DFT results

| Crystal | Space group | System | Method | Remark | Result |
|---|---|---|---|---|---|
| Fe4Pt2Pd2Ni | - | (100)-oriented slab, about 11 Å thick (on the ordered crystal's own axes), with Ag for the outermost Pd | r2SCAN | - | largest spin moment on one atom 3.185 μB |
| Sc6RuSe2 | P-62m | - | r²SCAN+rVV10 | doubtful: it includes the strain energy of another functional's geometry | formation energy -0.95 eV per atom |
| ScNiGe (010) surface | Pnma | 4.0 Å film | LDA | doubtful | work function 4.02 eV |
| Mg3Y3IrPt2 | P31m | neutral platinum on the magnesium site, 27-atom cell, from the pure elements | HSE06 | doubtful: it includes the strain energy of another functional's geometry | formation energy -0.69 eV |
| PdF4 | I41md | substitutional gold impurity at the palladium site, 1 in 8 | PBEsol | - | substitution energy 1.84 eV |
| PdAu3Cu3Sn5 | Cm | neutral vacant tin site (site 1 of 5), 36-atom cell | HSE12s | doubtful: a label or description may not fit the structure that was computed | density of states within about 0.4 eV of the Fermi level 0.348 states/eV per atom |
| wolframite-type ScTaO4 | P2/c | substitutional hafnium impurity at the tantalum site, 25% Hf | HSE06 | - | calculated widest gap near the Fermi level 4.877 eV; calculated gap between filled and empty levels 0.368 eV; net spin moment of the cell 1 μB; largest spin moment on one atom 0.383 μB |
| MgCrAlO4 spinel | Imma | - | PET-OMat-S (machine-learned potential) | doubtful: it relaxed to a cell whose proportions differ from the given one's by over 8% | bulk modulus 158 GPa |